W$_{2}$Mo$_{2}$STe$_{7}$ (space group Cm, no. 8) / r²SCAN (remark: doubtful: it includes the strain energy of another functional's geometry) / ΔE$_{f}$ -0.26 eV/atom
AlPb2NbO6 (space group I4mm), Amm2 order with 100% unlike pairs / PBE / speed of sound (shear waves, polycrystal) 3.205 km s⁻¹ / elastic Debye temperature θ$_{D}$ 459.6 K
GaN (gallium nitride) (space group P$\bar{6}$m2, no. 187) / WC / density of states at the Fermi energy 0.294 states/eV per atom / mean magnitude of the group velocity on the Fermi surface 4.941 10⁵ m/s
HfSnSi$_{2}$O$_{8}$ (space group I$\bar{4}$m2, no. 119), ε$_{biax}$ = -0.5% in the (001) plane / PBE0@PBE / calculated minimum direct energy gap 5.592 eV
NbWGeSi3 (space group Amm2) / PBE / density of states within about 0.2 eV of the Fermi energy 0.262 states/eV per atom
Mn$_{2}$Fe$_{2}$PdNi$_{3}$ (space group Pmmm, no. 47) / AM05 / magnetic moment per atom 1.83 μB per atom
Ga$_{5}$AlSb$_{6}$ (space group P3m1, no. 156) / PET-OMAD-S (machine-learned potential) / mean atomic volume 28.6 Å3/atom
InGa3Sb4 (space group Pmm2) / PET-OMAD-S (machine-learned potential) / ΔE$_{f}$ -0.10 eV/atom
L12 FePd3 (space group Pm-3m), +0.8% biaxial strain in the (110) plane / PBEsol / magnetic moment per atom 1.08 μB per atom; vs observed: unstrained FePd3 (Cu3Au type (L1_2), Pm-3m): saturation moment per atom 0.975 μB
ScNbGa$_{4}$ (space group F222, no. 22) / PET-OMAD-S (machine-learned potential) (remark: without LO-TO splitting) / top zone-centre optical mode 253 cm^-1
η-Fe$_{5}$Si$_{3}$, ε$_{biax}$ = -1.2% in the (0001) plane / PBEsol / density of states within about 0.4 eV of the Fermi energy 0.881 states/eV per atom / degree of spin polarisation around E$_{F}$ -29.95 % / largest on-site spin moment 1.617 μB / strain energy per atom 4.461 meV/atom / average in-plane normal stress (+ tensile, − compressive) -5.568 GPa; vs observed: unstrained Fe5Si3 (D8_8 (Mn5Si3 type), P63/mcm): ordered moment 1.55 μB (for Fe, 0 K, 6g site)
Sr$_{2}$PbTiO$_{6}$ (space group P4/mmm, no. 123) / TPSS / ΔE$_{f}$ -2.40 eV/atom
CsTlCl$_{3}$ (cesium thallium trichloride) (space group Fm$\bar{3}$m, no. 225) / PBE / directionally averaged hole effective mass (harmonic mean) 0.592 m_0
W$_{2}$MoO$_{9}$ (space group Cmmm, no. 65), under 7.5 GPa / PBE (remark: doubtful) / directionally averaged hole effective mass (harmonic mean) 1.868 m_0
AlGaN$_{2}$ (space group P3m1, no. 156), ε_[1$\bar{1}$00] = -1.5%, uniaxial / WC / CBM effective mass 0.23 m_0
MgGeAs$_{2}$ (magnesium germanium arsenide) (space group R$\bar{3}$m, no. 166) / r²SCAN / density of states within about 0.2 eV of the Fermi energy 0.509 states/eV per atom / mean magnitude of the group velocity on the Fermi surface 6.176 10⁵ m/s